DFT results

Compound; Case; Theory; Remark; net atomic charge on the attacked Zr (Bader) [e]; Bader charge on the leaving O atom [e]; Partial charge (Bader) on the molecule's O [e]; net atomic charge of the transferred H from Bader analysis [e]
glassy ZrO2; reaction Zr-O + H2O → Zr-OH + H-O of one molecule with one Zr-O bond, at one 1.99 Å bond picked for a low transition state, with the attacked Zr bonded to 6 O, and the leaving O to 2 Zr at an angle of 119° to the bond, at the transition state; r²SCAN+rVV10; "a learned potential made the glass; other bonds change too; the attacked bond doesn't fully break"; 2.62; -1.29; -1.36; 0.65